compound, case, method, result
second transition state in the aqueous cleavage of the Ge-Ge bond of Ge(OGeH3)(GeH3)2-GeH3 (a cluster model of germanium under its native oxide) by HF2⁻, "3 further explicit waters, etchant at 1 mol/L, direct path with no adduct; at this point: H transfer", B3LYP-D4/C-PCM, interatomic distance r(Ge-Ge) for the bond to the departing group 4.092 Å; magnitude of the imaginary wavenumber 1011 cm^-1
first intermediate in the aqueous cleavage of the Ge-Ge bond of Ge(OH)3-GeH3 (a cluster model of germanium) by F⁻ with NH4⁺, "3 further explicit waters, etchant at 1 mol/L, its parts already together, associative path; at this point: adduct", B3LYP-D4/C-PCM, interatomic distance r(Ge-Ge) for the bond to the departing group 2.436 Å; new Ge–F bond length 2.001 Å; entering group–reaction centre–leaving group bond angle 87 deg
second transition state in the aqueous cleavage of the Ge-Ge bond of Ge(GeH3)(OH)2-GeH3 (a cluster model of germanium) by F⁻, "no further explicit waters, etchant at 1 mol/L, associative path; at this point: Ge-Ge breaks", B3LYP-D4/C-PCM, interatomic distance r(Ge-Ge) for the bond to the departing group 3.507 Å; magnitude of the imaginary wavenumber 58 cm^-1
the transition state in the aqueous cleavage of the Ge-Ge bond of Ge(GeH3)(OH)2-GeH3 (a cluster model of germanium) by water, "no further explicit waters, etchant at 1 mol/L, direct path with no adduct; at this point: Ge-O forms, Ge-Ge breaks and H transfer", B3LYP-D4/C-PCM, interatomic distance r(Ge-Ge) for the bond to the departing group 3.277 Å; magnitude of the imaginary wavenumber 144 cm^-1; length of the forming Ge–O bond 2.001 Å; forming bond–leaving group bond angle 72 deg
third transition state in the aqueous oxidation of the Ge-Ge bond of GeH(OH)2-GeH3 (a cluster model of germanium) by H2O2 with HF, "3 further explicit waters, etchant at 1 mol/L, its parts already together, multistep oxidation; at this point: Ge-O forms, Ge-Ge breaks, O-O breaks and 2 H transfers", B3LYP-D4/C-PCM, interatomic distance r(Ge-Ge) for the bond to the departing group 2.573 Å; magnitude of the imaginary wavenumber 460 cm^-1